Formula	Space group	System	Method	Remark	Result
nickel titanium oxide (NiTi₇O₁₆)	P2₁/m, monoclinic	(201̄) face, on: cation	r²SCAN+U	-	adsorption energy E_ads of H₂O on a surface metal or metalloid cation -1.05 eV
cobalt aluminum oxide (CoAlO₃)	R3c, rhombohedral	(011̄2) face	r²SCAN	-	adsorption energy E_ads of H₂O on a surface metal or metalloid cation -1.44 eV; adsorption energy E_ads of NH₃ on a surface metal or metalloid cation -1.91 eV; H₂O adsorption energy minus NH₃ adsorption energy on a metal/metalloid cation 0.47 eV
aluminum tin oxide (Al₄SnO₈)	C2/m, monoclinic	(201̄) face, on: cation	r²SCAN	-	adsorption energy E_ads of H₂O on a surface metal or metalloid cation -0.91 eV; adsorption energy E_ads of NH₃ on a surface metal or metalloid cation -1.19 eV; H₂O adsorption energy minus NH₃ adsorption energy on a metal/metalloid cation 0.28 eV
vanadium molybdenum oxide (V₂Mo₃O₁₂)	C2/c, monoclinic	(111̄) face, on: cation	r²SCAN+U	-	adsorption energy E_ads of H₂O on a surface metal or metalloid cation -1.54 eV; adsorption energy E_ads of NH₃ on a surface metal or metalloid cation -2.00 eV; H₂O adsorption energy minus NH₃ adsorption energy on a metal/metalloid cation 0.46 eV
(100) LuRhO₃ perovskite surface	-	on: cation	r²SCAN	with the H2O split	adsorption energy E_ads of H₂O on a surface metal or metalloid cation -2.38 eV
(100) cristobalite-type boron arsenate surface	-	-	r²SCAN	-	adsorption energy E_ads of H₂O on a surface metal or metalloid cation -0.97 eV
eskolaite (chromium sesquioxide)	-	(011̄2) face, on: cation	r²SCAN+U	-	adsorption energy E_ads of H₂O on a surface metal or metalloid cation -1.34 eV; adsorption energy E_ads of NH₃ on a surface metal or metalloid cation -1.45 eV; H₂O adsorption energy minus NH₃ adsorption energy on a metal/metalloid cation 0.10 eV
(111) dimolybdenum trioxide surface	Ia3̄, cubic	-	r²SCAN+U	with the H2O split	adsorption energy E_ads of H₂O on a surface metal or metalloid cation -1.33 eV; CO adsorption energy minus H₂O adsorption energy on a metal/metalloid cation 0.28 eV
cesium copper molybdenum oxide (CsCuMo₃O₁₀)	Pnma, orthorhombic	(101) face	r²SCAN+U	-	adsorption energy E_ads of H₂O on a surface metal or metalloid cation -0.91 eV; adsorption energy E_ads of CO on a surface metal or metalloid cation -1.31 eV; CO adsorption energy minus H₂O adsorption energy on a metal/metalloid cation -0.40 eV
(0001) ilmenite-type ZnMnO₃ surface	-	on: cation	r²SCAN	-	adsorption energy E_ads of H₂O on a surface metal or metalloid cation -0.83 eV; adsorption energy E_ads of NH₃ on a surface metal or metalloid cation -1.10 eV; H₂O adsorption energy minus NH₃ adsorption energy on a metal/metalloid cation 0.27 eV
(101̄) dititanium trioxide surface	C2/c, monoclinic	-	r²SCAN+U	-	adsorption energy E_ads of H₂O on a surface metal or metalloid cation -1.09 eV; adsorption energy E_ads of NH₃ on a surface metal or metalloid cation -1.19 eV; H₂O adsorption energy minus NH₃ adsorption energy on a metal/metalloid cation 0.09 eV
NiS2O7	P21	(001) surface, on: cation	r²SCAN+U	-	adsorption energy E_ads of H₂O on a surface metal or metalloid cation -1.12 eV; adsorption energy E_ads of NH₃ on a surface metal or metalloid cation -1.59 eV; H₂O adsorption energy minus NH₃ adsorption energy on a metal/metalloid cation 0.47 eV
SrW2O7	P-1	(001) surface, on: cation	r²SCAN	-	adsorption energy E_ads of H₂O on a surface metal or metalloid cation -0.52 eV; adsorption energy E_ads of NH₃ on a surface metal or metalloid cation -0.89 eV
Ni-diopside (CaNiSi₂O₆)	-	(110) face, on: cation	r²SCAN	with the H2O split	adsorption energy E_ads of H₂O on a surface metal or metalloid cation -2.03 eV
(100) dysprosium orthovanadate surface	I4₁/amd, tetragonal	on: cation	r²SCAN	-	adsorption energy E_ads of H₂O on a surface metal or metalloid cation -0.90 eV; adsorption energy E_ads of NH₃ on a surface metal or metalloid cation -1.00 eV; H₂O adsorption energy minus NH₃ adsorption energy on a metal/metalloid cation 0.11 eV
(101̄) CuVMoTeO₈ surface	P1̄, triclinic	on: cation	r²SCAN	-	adsorption energy E_ads of H₂O on a surface metal or metalloid cation -0.69 eV; adsorption energy E_ads of NH₃ on a surface metal or metalloid cation -1.17 eV; H₂O adsorption energy minus NH₃ adsorption energy on a metal/metalloid cation 0.49 eV
hafnium titanium oxide (HfTi₂O₆)	C2/m, monoclinic	(110) face, on: cation	r²SCAN	-	adsorption energy E_ads of H₂O on a surface metal or metalloid cation -1.32 eV; adsorption energy E_ads of NH₃ on a surface metal or metalloid cation -1.51 eV; H₂O adsorption energy minus NH₃ adsorption energy on a metal/metalloid cation 0.19 eV
(010) hafnium titanate surface	C2/c, monoclinic	-	r²SCAN	-	adsorption energy E_ads of H₂O on a surface metal or metalloid cation -0.91 eV; adsorption energy E_ads of NH₃ on a surface metal or metalloid cation -1.03 eV; H₂O adsorption energy minus NH₃ adsorption energy on a metal/metalloid cation 0.12 eV
(100) vanadium(V) oxide arsenate surface	P2₁2₁2₁, orthorhombic	on: cation	r²SCAN+U	-	adsorption energy E_ads of H₂O on a surface metal or metalloid cation -0.04 eV; adsorption energy E_ads of NH₃ on a surface metal or metalloid cation -0.93 eV; H₂O adsorption energy minus NH₃ adsorption energy on a metal/metalloid cation 0.89 eV
calcium scandium osmium oxide (Ca₂ScOsO₆)	P2₁/c, monoclinic	(112) face, on: cation	r²SCAN	with the H2O split	adsorption energy E_ads of H₂O on a surface metal or metalloid cation -2.46 eV; CO adsorption energy minus H₂O adsorption energy on a metal/metalloid cation 0.84 eV
(100) Dy₂Mn₃Sb₃O₁₄ surface	C2/m, monoclinic	-	r²SCAN+U	-	adsorption energy E_ads of H₂O on a surface metal or metalloid cation -0.90 eV; adsorption energy E_ads of NH₃ on a surface metal or metalloid cation -0.86 eV; H₂O adsorption energy minus NH₃ adsorption energy on a metal/metalloid cation -0.04 eV
cerium platinum zirconium oxide (Ce₈Pt₂ZrO₂₀)	P1, triclinic	(310) face, on: cation	r²SCAN+U	with the H2O split	adsorption energy E_ads of H₂O on a surface metal or metalloid cation -1.85 eV; H₂O adsorption energy minus NH₃ adsorption energy on a metal/metalloid cation 0.45 eV
magnesium cobalt tin oxide (MgCoSnO₄)	Imma, orthorhombic	(110) face	r²SCAN	-	adsorption energy E_ads of H₂O on a surface metal or metalloid cation -1.24 eV; adsorption energy E_ads of CO on a surface metal or metalloid cation -1.07 eV; CO adsorption energy minus H₂O adsorption energy on a metal/metalloid cation 0.17 eV
copper iron molybdenum oxide (Cu₂Fe₂Mo₃O₁₂)	Pbcn, orthorhombic	(100) face, on: cation	r²SCAN+U	-	adsorption energy E_ads of H₂O on a surface metal or metalloid cation -0.66 eV; adsorption energy E_ads of NH₃ on a surface metal or metalloid cation -0.89 eV; H₂O adsorption energy minus NH₃ adsorption energy on a metal/metalloid cation 0.23 eV